DFT results

| crystal | space group | system | theory | remark | result |
|---|---|---|---|---|---|
| MgCo2 | Fd-3m | - | DFT (r2SCAN) | - | maximum atomic magnetic moment μ_max 1.83 Bohr magnetons; magnetisation μ0M 0.94 T; abs(P(EF)) 59 %; energy by which FM order is favored over the best competing order 123 meV per magnetic atom |
| AgZn3 | #194 | - | DFT (r2SCAN) | - | shear modulus of elasticity 43 GPa; Young's modulus E 113 GPa |
| Ga3GeSbAs2 | #44 | - | DFT (r2SCAN) | - | bulk elastic modulus 64 GPa |
| ThW6Te8 | #148 | - | r2SCAN+rVV10 | - | density 10.47 g/cm3; cohesive energy per atom 5.31 eV per atom |
| Li2Pd3 | #194 | spin-orbit: if heavy | DFT (r2SCAN) | - | e-ph-limited resistivity at 300 K, minimised over current direction 3.66 μΩ cm; electrical resistivity anisotropy ratio (max/min) 8.56; phonon-limited resistivity at 77 K from the Ziman formula (r2SCAN, including any spin-orbit correction) 0.85 μΩ cm; phonon-limited TCR at 300 K (r2SCAN, including any SOC correction) 0.363 % per K; Drude relaxation time at 300 K (r2SCAN, with any spin-orbit correction) 25.0 fs; Drude plasma energy at the r2SCAN level, with any correction for the spin-orbit interaction 6.14 eV |
| ScNb2O2N3 | #63 | - | DFT (r2SCAN) | - | density 4.87 g/cm3; energy above the lowest-energy combination of other phases 32 meV/atom; cohesive energy per atom 6.69 eV per atom |
| LiMgMn2GeAs | Pmm2 | (100) surface | DFT (r2SCAN) | - | E_surf 0.83 J/m² |
| Li6C3Cl2 | Pbca | - | hybrid DFT (HSE06) | - | formation enthalpy -0.69 eV per atom |
| Hg2TeF5 | #92 | - | DFT (r2SCAN) | - | energy width ΔE of the transparent range above the lowest plasmon resonance 2.89 eV; hyperbolic bandwidth 1.86 eV; chroma 68; lightness in CIE L*a*b* colour space 59; a* (CIE 1976 L*a*b*) 33; b* color value (+ yellow, − blue) 59 |
| Nb2In7N | #164 | - | DFT (r2SCAN) | - | formation enthalpy -0.25 eV per atom |
| SrCaTe2 | #166 | - | DFT (r2SCAN) | - | net magnetic moment μ 0.00 μB/atom |
| Ge4CO6 | #216 | - | DFT (r2SCAN) | - | hole effective mass in the heaviest direction 12.89 mₑ; splitting between the top two valence bands at the VBM 0.00 eV; minimum energy spacing between the highest and second-highest valence bands near the band edge 0.00 eV; splitting between the spin-up and spin-down valence band maxima 0.00 eV |
| K5InS4 | #61 | (1 1 1) surface plane | r2SCAN+rVV10 | perhaps lowered by a distortion | E_surf 0.32 J/m² |
| Sm6Bi2O7 | #115 | - | DFT (r2SCAN) | - | smallest eigenvalue of the plasma frequency tensor 0.01 eV; second-largest principal plasma energy ħω_p as a fraction of the largest 1; solar absorption efficiency of a flat surface 55 %; daylight transmittance at a film thickness of 10 nm 94 %; plasmonic quality factor −ε1/ε2 at 633 nm 0.00; reflectance at 633 nm 37 % |
| Ag2Zn3ThTe2O12 | #142 | (0 0 1) surface plane | DFT (r2SCAN) | - | E_surf 1.02 J/m² |
| Ba6Bi7O21 | #148 | - | DFT (r2SCAN) | - | polarization contrast in reflectance at 633 nm 1 points; mean interband contribution to Im ε between 800 and 2500 nm 2.7; ⟨σ_abs⟩/V over the 700–1350 nm band for a small sphere in H₂O 37.3 μm² per μm³; ⟨σ_abs⟩/V over the 400–700 nm band for a small sphere in H₂O 8.5 μm² per μm³ |